The (100) surface plane of C49-titanium disilicide (3.5 Å film) was studied in RPBE, where its density of states within about 0.2 eV of the Fermi energy equals 1.177 states/eV per atom.